Simulation summary

[ωB97X-D3(BJ)] the gas-phase oxidative addition Ru(Me-amd)2(CO) + H2O → RuH(Me-amd)2(OH)(CO), Me-amd: N,N'-dimethylacetamidinate: Hirshfeld charge on the Ru in the first reactant = 0.47 e, O-H distance (reacting bond in the second reactant) = 0.96 Å, O-H Mayer bond order (reacting bond in the second reactant) = 1.00, Hirshfeld charge on the O in the second reactant = -0.33 e
[ωB97X-D3(BJ)] vapor-phase conversion of Ru(CO)3 into RuHCl(CO)3 via HCl oxidative addition: Hirshfeld charge on the Ru in the first reactant = 0.20 e, Cl-H distance (reacting bond in the second reactant) = 1.28 Å, Cl-H Mayer bond order (reacting bond in the second reactant) = 0.99, Hirshfeld charge on the Cl in the second reactant = -0.13 e
[ωB97X-V] the gas-phase oxidative addition Ru(C6H6) + HI → RuH(C6H6)I: Hirshfeld charge on the Ru in the first reactant = 0.20 e
[ωB97X-D3(BJ)] vapor-phase conversion of Ru(CO)3 into RuH2(CO)3 via H2 oxidative addition: Hirshfeld charge on the Ru in the first reactant = 0.20 e, H-H distance (reacting bond in the second reactant) = 0.76 Å, H-H Mayer bond order (reacting bond in the second reactant) = 1.00
[ωB97X-D3(BJ)] formation of RuO3(NH2)(OH) from RuO4 and NH3 via gas-phase addition: Hirshfeld charge on the Ru in the first reactant = 1.07 e, H-N distance (reacting bond in the second reactant) = 1.01 Å, H-N Mayer bond order (reacting bond in the second reactant) = 1.00
[ωB97X-D3(BJ)] vapor-phase conversion of Ru(CO)4 into Ru(SiH3)2(CO)4 via Si2H6 oxidative addition: Hirshfeld charge on the Ru in the first reactant = 0.13 e, Si-Si distance (reacting bond in the second reactant) = 2.33 Å, Si-Si Mayer bond order (reacting bond in the second reactant) = 0.95, Hirshfeld charge on the Si at the reaction site in the second reactant = 0.2 e
[ωB97X-D3(BJ)] the gas-phase addition RuOF4 + H2 → RuH(OH)F4: Hirshfeld charge on the Ru in the first reactant = 1.00 e, H-H distance (reacting bond in the second reactant) = 0.76 Å, H-H Mayer bond order (reacting bond in the second reactant) = 1.00
[ωB97X-D3(BJ)] gas-phase reaction Ru(C2H5)Cp(CO) + SiH3OH → RuH(OSiH3)(C2H5)Cp(CO), second reactant: a molecular model of a lone silanol, in its smallest model; surface modeled: silica: Hirshfeld charge on the Ru in the first reactant = 0.29 e, H-O distance (reacting bond in the second reactant) = 0.96 Å, H-O Mayer bond order (reacting bond in the second reactant) = 0.94
[ωB97X-D3(BJ)] vapor-phase conversion of Ru(CO)3 into RuHI(CO)3 via HI oxidative addition: Hirshfeld charge on the Ru in the first reactant = 0.20 e, I-H distance (reacting bond in the second reactant) = 1.61 Å, I-H Mayer bond order (reacting bond in the second reactant) = 0.99, Hirshfeld charge on the I in the second reactant = -0.06 e
[ωB97X-D3(BJ)] the gas-phase reaction RuO4 + SiH(OSiH3)3 → RuO2(OSi(OSiH3)3)(OH), second reactant: a molecular model of a hydride; surface modeled: silica: Hirshfeld charge on the Ru in the first reactant = 1.07 e, H-Si distance (reacting bond in the second reactant) = 1.47 Å, H-Si Mayer bond order (reacting bond in the second reactant) = 0.97
[ωB97X-V] gas-phase oxidative addition Ru(cymene) + NH3 → RuH(cymene)(NH2), cymene: p-cymene: Hirshfeld charge on the Ru in the first reactant = 0.19 e